Calculated properties

| Crystal | Symmetry | System | Functional | Remark | Specific surface energy [J/m2] | expt. |
|---|---|---|---|---|---|---|
| C$_{3}$Si$_{5}$(11$\bar{2}$0) surface | No. 160 | thickness t = 7.9 Å | DFT (PBE) | - | 1.39 | - |
| PtAu | R-3m | (10-10) surface, 4.9 Å film | PET-OMat-S (machine-learned potential) | - | 1.19 | - |
| NiPd$_{2}$Co(110) surface | No. 47 | thickness t = 4.3 Å | DFT (r2SCAN) | doubtful: it includes the strain energy of another functional's geometry | 1.65 | - |
| Cu$_{5}$Mg$_{3}$(010) surface | No. 38 | thickness t = 6.0 Å | DFT (PBEsol) | - | 1.44 | - |
| 2H-zinc(II) selenide(11$\bar{2}$0) surface | - | thickness t = 10.1 Å | PET-OMat-S (machine-learned potential) | - | 0.26 | ZnSe (F-43m): surface energy 0.6 J/m² ((110) face, fracture energy, fracture experiments) |
| WMo | P4/mmm | (110) surface, 9.0 Å film | EAM (force field) | - | 2.36 | - |
| marcasite-type nickel diantimonide(010) surface | - | thickness t = 12.7 Å | SevenNet-l3i5 (machine-learned potential) | - | 0.63 | - |
| ZnMgSSe(11$\bar{2}$0) surface | No. 156 | thickness t = 8.0 Å | DFT (r2SCAN) | - | 0.48 | - |
| Ti2InC | P63/mmc | (11-20) surface, 6.2 Å film | DFT (PBE) | doubtful: it includes the strain energy of another functional's geometry | 2.26 | - |
| Al$_{4}$CuRh(100) surface | No. 97 | thickness t = 9.1 Å | DFT (PBEsol) | doubtful: it includes the strain energy of another functional's geometry | 1.67 | - |
| Hf$_{2}$P$_{2}$S(10$\bar{1}$1) surface | No. 164 | thickness t = 6.2 Å | WC | doubtful: it includes the strain energy of another functional's geometry | 1.07 | - |
| Ni2GeSi | Pmc21 | (010) surface, 16.9 Å film | DFT (r2SCAN) | doubtful: it includes the strain energy of another functional's geometry | 2.15 | - |